First-principles data

near-interface V_Si at SiO2/4H-SiC(1-100), 4-fold C-coordinated site in 4H-SiC, 5.5 Å away from interface 1 by DFT-r2SCAN (remark: one site in one model; the same calculation in HSE06 missed its lab check) → transition level above valence band of 4H-SiC (-1/-2) 2.11 eV, transition level above valence band of 4H-SiC (-2/-3) 2.55 eV